Computed values

compound & system & method & remark & ¹⁷O quadrupole coupling constant (C_Q) [MHz] \\
\hline
melt-quenched amorphous InGaZnO$_{4}$ (quench rate 270 K/ps) & O atom (bonded to 1 In, 1 Ga and 1 Zn at 1.82 to 2.04 Å), defect-free, quenched sample 6 & LAK on r2SCAN geometries & such values missed their lab check; a learned potential made the glass & 4.83 \\